DFT results

LiNi2N (P4/mmm) by r2SCAN meta-GGA (remark: the magnetic order is undecided) => maximum atomic magnetic moment μ_max 0.57 Bohr magnetons, saturation magnetic polarisation J_s 0.29 T, absolute value of the spin polarization at E_F 36 %, ferromagnetic stabilization energy relative to the lowest competing magnetic order 1 meV per magnetic atom